Calculated properties

According to RPBE on rescaled r2SCAN geometries, NbSi2 [P6_222, #180] has a DOS_bulk(EF) of 0.365 states/(eV atom). At the PBEsol on rescaled r2SCAN geometries level, Os [P6_3/mmc, #194] shows a DOS_bulk(EF) of 0.590 states/(eV atom). At the RPBE on rescaled r2SCAN geometries level, Ru [P6_3/mmc, #194] shows a DOS_bulk(EF) of 0.845 states/(eV atom). At the RPBE on rescaled r2SCAN geometries level, Ir [Fm-3m, #225] shows a DOS_bulk(EF) of 0.967 states/(eV atom).